BaSrScTaO<sub>6</sub> (P4/nmm) | GGA-PBE (remark: doubtful: it includes the strain energy of another functional's geometry) | energy relative to the F-43m ordering: -4.599 meV per atom
ordered Ba<sub>0.5</sub>Sr<sub>0.5</sub>Hf<sub>0.5</sub>Zr<sub>0.5</sub>O<sub>3</sub> (P4/nmm) | optB88-vdW (remark: doubtful: it includes the strain energy of another functional's geometry) | energy relative to the F-43m ordering: 0.450 meV per atom
BaPbTiSnO<sub>6</sub> (P4/nmm) | TPSS (remark: doubtful: it includes the strain energy of another functional's geometry) | energy relative to the F-43m ordering: 1.169 meV per atom